- Al6Cu2NiPt (P3m1), neutral aluminum vacancy (V_Al) (site 3 of 6), 30 atoms/cell: DFT (r2SCAN) mean radial shift ⟨Δr⟩ of the defect's first neighbours (negative if inward) -0.043 Å, greatest distance moved by any host atom 0.180 Å
- AsCuPbS3 (Pmn2_1), neutral arsenic antisite on the sulfur site (As_S) (site 4 of 4), 24 atoms/cell: DFT (r2SCAN) mean radial shift ⟨Δr⟩ of the defect's first neighbours (negative if inward) 0.090 Å, greatest distance moved by any host atom 0.145 Å
- TaNi9Si2 (P4/mmm), neutral Ni vacancy (site 2 of 4), 48-atom cell: DFT (r2SCAN) mean radial shift ⟨Δr⟩ of the defect's first neighbours (negative if inward) -0.042 Å, greatest distance moved by any host atom 0.080 Å
- ScTaRuIr (F-43m), neutral Sc vacancy, 32-atom cell: DFT (r2SCAN) mean radial shift ⟨Δr⟩ of the defect's first neighbours (negative if inward) -0.031 Å, greatest distance moved by any host atom 0.085 Å
- C4HfZr4 (I4/m), neutral zirconium vacancy (V_Zr), 36 atoms/cell: DFT (r2SCAN) mean radial shift ⟨Δr⟩ of the defect's first neighbours (negative if inward) 0.130 Å, greatest distance moved by any host atom 0.167 Å
- Fe3Ge2Zr (P6_3/mmc), neutral germanium vacancy (V_Ge), 36 atoms/cell: DFT (r2SCAN) mean radial shift ⟨Δr⟩ of the defect's first neighbours (negative if inward) -0.458 Å, greatest distance moved by any host atom 0.491 Å
- Ba2H6Os (Fm-3m), neutral hydrogen vacancy (V_H), 36 atoms/cell: DFT (r2SCAN) mean radial shift ⟨Δr⟩ of the defect's first neighbours (negative if inward) 0.021 Å, greatest distance moved by any host atom 0.021 Å
- V15W (Cmmm), neutral vanadium vacancy (Vac_V) (site 4 of 7), 32 atoms/cell: DFT (r2SCAN) mean radial shift ⟨Δr⟩ of the defect's first neighbours (negative if inward) -0.134 Å, greatest distance moved by any host atom 0.180 Å